Nb2VC2 [C2/c], (131) facet by r2SCAN => surface energy σ 2.2 J m⁻²